Simulation summary

a collision-limit estimate on r2SCAN-D4//PBE0-D3(BJ) with Lindemann falloff run on gas-phase reaction Al(N(CH3)2)2Br → Al(N(CH3)2)(CH3N)Br + CH3 (remark: not checked against measurements) finished: lg(k_upper / s⁻¹) at 300 °C, 100 Pa of N2 = -9.7
a collision-limit estimate on r2SCAN-D4//PBE0-D3(BJ) with Lindemann falloff run on gas-phase reaction Ir(MeCp)(chd) → Ir(cyclo[CH2CHCHCHCHCH])(MeCp) + H, chd: 1,3-cyclohexadiene (remark: not checked against measurements) finished: lg(k_upper / s⁻¹) at 300 °C, 100 Pa of N2 = -14.8
a collision-limit estimate on r2SCAN-D4//PBE0-D3(BJ) with Lindemann falloff run on the gas-phase reaction CH3NCO → CH3N + CO (remark: not checked against measurements; the products need a change of spin) finished: lg(k_upper / s⁻¹) at 300 °C, 100 Pa of N2 = -13.8
a collision-limit estimate on ωB97M(2)//PBE0-D3(BJ) with Lindemann falloff run on gas-phase reaction SiI3N(C(CH3)(NCH(CH3)2))(CH(CH3)2) → SiI2N(C(CH3)(NCH(CH3)2))(CH(CH3)2) + I (remark: not checked against measurements) finished: lg(k_upper / s⁻¹) at 300 °C, 100 Pa of N2 = -6.2
a collision-limit estimate on ωB97M-V//PBE0-D3(BJ) with Lindemann falloff run on the gas-phase reaction Al(C2H5)2(CH3) → Al(C2H5)(CH3) + C2H5 (remark: not checked against measurements) finished: lg(k_upper / s⁻¹) at 300 °C, 100 Pa of N2 = -10.4
a collision-limit estimate on ωB97M-V//PBE0-D3(BJ) with Lindemann falloff run on gas-phase reaction SiBr2Cl2 → SiBrCl2 + Br (remark: not checked against measurements) finished: lg(k_upper / s⁻¹) at 300 °C, 100 Pa of N2 = -17.7
a collision-limit estimate on CCSD(T)//PBE0-D3(BJ) with Lindemann falloff run on the gas-phase reaction ZrBr3 → ZrBr2 + Br (remark: not checked against measurements; a ground state's spin is unsure) finished: lg(k_upper / s⁻¹) at 300 °C, 100 Pa of N2 = -26.4
a collision-limit estimate on ωB97M(2)//PBE0-D3(BJ) with Lindemann falloff run on gas-phase reaction BH2N(C(CH3)(NCH(CH3)2))(CH(CH3)2) → BH2N(C(CH3)(NCHCH3))(CH(CH3)2) + CH3 (remark: not checked against measurements) finished: lg(k_upper / s⁻¹) at 300 °C, 100 Pa of N2 = -11.3
a collision-limit estimate on PBE0-D3(BJ) with Lindemann falloff run on the gas-phase reaction Nb(CH3O)5 → NbO(CH3O)4 + CH3 (remark: not checked against measurements) finished: lg(k_upper / s⁻¹) at 300 °C, 100 Pa of N2 = -11.9
a collision-limit estimate on PBE0-D3(BJ) with Lindemann falloff run on gas-phase reaction Al(N(CH3)2)2(CH3O) → Al(N(CH3)2)(CH3N)(CH3O) + CH3 (remark: not checked against measurements) finished: lg(k_upper / s⁻¹) at 300 °C, 100 Pa of N2 = -12.5
a collision-limit estimate on CCSD(T)//PBE0-D3(BJ) with Lindemann falloff run on gas-phase reaction Al(CH3)2Cp → Al(CH3)2 + Cp (remark: not checked against measurements) finished: lg(k_upper / s⁻¹) at 300 °C, 100 Pa of N2 = -10.8
a collision-limit estimate on ωB97M(2)//PBE0-D3(BJ) with Lindemann falloff run on gas-phase reaction RuO3 → RuO2 + O (remark: not checked against measurements; the products need a change of spin) finished: lg(k_upper / s⁻¹) at 300 °C, 100 Pa of N2 = -27.3
a collision-limit estimate on ωB97M-V//PBE0-D3(BJ) with Lindemann falloff run on the gas-phase reaction AlH2F → AlHF + H (remark: not checked against measurements) finished: lg(k_upper / s⁻¹) at 300 °C, 100 Pa of N2 = -20.4
a collision-limit estimate on ωB97M-V//PBE0-D3(BJ) with Lindemann falloff run on gas-phase reaction AlH(CH3)F → AlH(CH3) + F (remark: not checked against measurements) finished: lg(k_upper / s⁻¹) at 300 °C, 100 Pa of N2 = -44.2
a collision-limit estimate on PBE0-D3(BJ) with Lindemann falloff run on gas-phase reaction Ir(CH2CHCH2)(CO)3 → Ir(CO)3 + CH2CHCH2 (remark: not checked against measurements) finished: lg(k_upper / s⁻¹) at 300 °C, 100 Pa of N2 = -3.7
a collision-limit estimate on PBE0-D3(BJ) with Lindemann falloff run on the gas-phase reaction CO → C + O (remark: not checked against measurements) finished: lg(k_upper / s⁻¹) at 300 °C, 100 Pa of N2 = -89.1